Task: estimate the DFT (LDA) result for tetragonal Al4NAs2P (space group No. 82).
Answer: me* 0.23 m_0

Task: estimate the DFT (PBEsol) result for cubic RhZrAs (space group No. 216).
Answer: me* 0.31 m_0

Task: estimate the r2SCAN+rVV10 result for rhombohedral Ir3CoSb4S4 (space group No. 146).
Answer: me* 0.50 m_0

Task: estimate the SCAN result for orthorhombic Al2NP (space group No. 26).
Answer: me* 0.26 m_0

Q: What does DFT (r2SCAN) give for trigonal Zn3Hg2MgTe6 (space group No. 156)?
A: The me* is 0.08 m_0.

Q: What does DFT (r2SCAN) give for orthorhombic SnScAgS4 (space group No. 74)?
A: The me* is 0.20 m_0.

Task: estimate the DFT (LDA) result for CdZnSi2Sb3P (space group P1).
Answer: me* 0.19 m_0

Task: estimate the DFT (r2SCAN) result for rhombohedral ordered Ba3Mg0.5Zn0.5O4 (space group No. 155).
Answer: me* 0.61 m_0

Task: estimate the DFT (r2SCAN) result for Pb4CdSnS6 (space group P-3m1) (remark: doubtful).
Answer: me* 0.27 m_0

Q: What does LDA (VWN) give for cubic AuCs2I (space group No. 225)?
A: The me* is 0.40 m_0.

Task: estimate the DFT (r2SCAN) result for monoclinic SrLi2I4 (space group No. 12).
Answer: me* 0.69 m_0

Q: What does DFT (PBEsol) give for monoclinic Ta2Mg2O7 (space group No. 12)?
A: The me* is 1.76 m_0.

Task: estimate the DFT (PBEsol) result for MgCd3Sn2O8 (space group R-3m).
Answer: me* 0.17 m_0

Task: estimate the DFT (PBEsol) result for orthorhombic HfSi2GeO8 (space group No. 35).
Answer: me* 0.43 m_0

Task: estimate the optB86b-vdW result for monoclinic CaN2Cl2 (space group No. 12).
Answer: me* 2.26 m_0

Task: estimate the DFT (PBEsol) result for trigonal Pb3Zn3Se5Te (space group No. 156).
Answer: me* 0.65 m_0

Q: What does DFT (PBEsol) give for monoclinic ordered Sr2Mg0.5Cd0.5PAs (space group No. 6)?
A: The me* is 0.26 m_0.

Task: estimate the optB88-vdW result for NbIrSi (space group F-43m).
Answer: me* 0.20 m_0

Q: What does DFT (PBEsol) give for trigonal GeSi11 (space group No. 156) (remark: doubtful: the gap is so narrow that the bands may be inverted)?
A: The me* is 0.28 m_0.

Task: estimate the DFT (r2SCAN) result for cubic gallium vanadate (GaVO4) (space group No. 216) (remark: doubtful).
Answer: me* 6.00 m_0

Task: estimate the r2SCAN+D3(BJ)-ATM result for triclinic Hg2AgI5 (space group No. 1).
Answer: me* 0.40 m_0

Q: What does DFT (r2SCAN) give for orthorhombic PdBa2O4 (space group No. 65) (remark: doubtful)?
A: The me* is 3.15 m_0.

Q: What does hybrid DFT (HSE06) give for SrLaAgSe3 (space group Cmcm)?
A: The me* is 0.76 m_0.

Q: What does DFT (r2SCAN) give for K2CdSiSe4 (space group I-42m) (remark: doubtful)?
A: The me* is 0.49 m_0.